DFT results

PET-OMat-S (machine-learned potential) predicts that BaSrCdAs₂ (Cmc2₁) (under biaxial strain of -3% in the (001) plane, other dimensions fixed) has an energy difference ΔE with respect to the unstrained lattice of 19.33 meV per atom and an average in-plane normal stress (+ tensile, − compressive) of -3.554 GPa. GFN1-xTB (tight binding) gives ordered Si₀.₃Ge₀.₇ (R3m) (under biaxial strain of +2% in the (0001) plane, other dimensions fixed) an energy difference ΔE with respect to the unstrained lattice of 9.604 meV per atom and an average in-plane normal stress (+ tensile, − compressive) of 3.061 GPa. DFT-PBEsol predicts that ZnSnP2 (P-4m2) (+1.6% biaxial strain in the (001) plane, other dimensions held) has an energy difference ΔE with respect to the unstrained lattice of 5.504 meV per atom and an average in-plane normal stress (+ tensile, − compressive) of 2.494 GPa. MACE-MPA-0 (machine-learned potential) gives rocksalt cadmium sulfide (Fm-3m) (under uniaxial strain of +0.5% in the [111] direction) an energy difference ΔE with respect to the unstrained lattice of 0.128 meV per atom and a uniaxial stress (+ tensile, − compressive) of 0.396 GPa. SevenNet-l3i5+D3(BJ) (machine-learned potential) gives Sb2SnSe5 (P1) (-2.4% biaxial strain in the (001) plane) an energy difference ΔE with respect to the unstrained lattice of 2.455 meV per atom and an average in-plane normal stress (+ tensile, − compressive) of -0.531 GPa. DFT (r2SCAN) gives BaAsF (Cmcm) (under biaxial strain of +1% in the (001) plane) an energy difference ΔE with respect to the unstrained lattice of 1.479 meV per atom and an average in-plane normal stress (+ tensile, − compressive) of 0.991 GPa. DFT (r2SCAN) predicts that CsSrH₂F (P4/mmm) (under biaxial strain of +3% in the (001) plane) has an energy difference ΔE with respect to the unstrained lattice of 5.935 meV per atom and an average in-plane normal stress (+ tensile, − compressive) of 1.324 GPa. DFT (r2SCAN) predicts that Cu2GaBTe4 (I-4) (+1% uniaxial strain along [100]) has an energy difference ΔE with respect to the unstrained lattice of 0.494 meV per atom and a uniaxial stress (+ tensile, − compressive) of 0.647 GPa. AM05 gives Hf2MoSiC4 (P3m1) (+1.5% uniaxial strain along [1-100]) (remark: doubtful: the cells may differ in a second way, such as a distortion that only some of them made, so their differences needn't come from the stated change) an energy difference ΔE with respect to the unstrained lattice of 1.481 meV per atom. DFT-PBEsol gives SrMgZn₂F₈ (Cmmm) (under biaxial strain of +2.4% in the (001) plane, other dimensions fixed) an energy difference ΔE with respect to the unstrained lattice of 8.221 meV per atom and an average in-plane normal stress (+ tensile, − compressive) of 3.926 GPa. DFT (r2SCAN) predicts that CdGaAsS (R3m) (-2% biaxial strain in the (0001) plane) has an energy difference ΔE with respect to the unstrained lattice of 8.616 meV per atom and an average in-plane normal stress (+ tensile, − compressive) of -2.793 GPa. MACE-MPA-0+D3(BJ) (machine-learned potential) gives GaSiO₃ (P-31m) (applied [0001]–[11-20] shear of +2.25%) an energy difference ΔE with respect to the unstrained lattice of 0.586 meV per atom and a τ of 0.715 GPa.